Within HSE06 on r2SCAN geometries, As_i at the interstitial-type Frank partial in cubic silicon (Si) [Fd-3m, No. 227] (Burgers vector 1/3⟨111⟩, line along ⟨110⟩, fault plane (111), core structure: 5/7 ring, with every atom fourfold, one defect per 15.4 Å of line) (remark: not checked against measurements) is found to have a lowest-formation-energy charge state in the dislocation core, EF at midgap of 1 e, a thermodynamically stable defect charge state in bulk, midgap Fermi level of 0.00 e, a core-site defect level (+1/0) above bulk Ev of 0.71 eV, a bulk defect level (+3/0) above Ev of 0.36 eV and a bulk defect level (0/-1) above Ev of 0.81 eV. Ba on Zr's site in ZrSiO4 [I41/amd] was studied in r2SCAN meta-GGA, where its QTAIM charge of the Ba atom with the defect in the -2 charge state equals 1.58 e. An O atom (bonded to 3 Ga; 2.98 Å from the defect) at an O vacancy (charge +2; the missing O was bonded to 4 Ga; nearest metals Ga at 2.2 Å, Ga at 2.3 Å, Ga at 3.1 Å, Ga at 3.1 Å and Ga at 3.1 Å) in amorphous In-Ga oxide (In:Ga = 1:5) was studied in HSE06 on r2SCAN geometries (remark: such values missed their lab check; a learned potential made the glass; includes a lasting rearrangement of the glass), where its ¹⁷O C_Q equals 6.43 MHz. a W vacancy near the amorphous HfO2/monolayer WSe2 interface (interface 1, 3.2 Å into the single-layer WSe2, bonded to 6 Se) was studied in HSE06+D3(BJ) (remark: one site in one model; the carrier is trapped on other atoms nearby; not converged with the cell's size; a broken-symmetry spin state; this method missed its lab check), where its defect level (-2/-4) above the valence band edge of monolayer WSe2 equals 1.04 eV, its thermodynamic (-2/-4) charge-state transition level below the CB minimum of single-layer WSe2 equals 0.71 eV, its (-2/-4) charge transition level above the a-HfO2 VBM equals 3.40 eV and its energy from the -2/-4 transition level up to the amorphous HfO2 CBM equals 2.16 eV.